Calculated properties

α-cristobalite SiO2(101) with 4.9 Si-H per nm², one impact of a neutral 25 eV Ar atom, incident along the normal, on a line that passes 0.66 Å from H 0.8 Å above the top and 1.16 Å from Si 0.5 Å below the top, slab at 0 K / PBEsol on r²SCAN geometries (remark: not checked against measurements; an atom too slow to escape was removed all the same; one trajectory, not a mean) / energy of the relaxed post-impact slab and all outgoing species at rest, relative to the initial slab plus the isolated projectile 4.35 eV